InGa4AlN6 (space group Cm, no. 8), +2% (010) biaxial strain; PET-OMat-S (machine-learned potential); energy relative to the unstrained cell 10.42 meV/atom; mean in-plane stress, positive in tension 6.635 GPa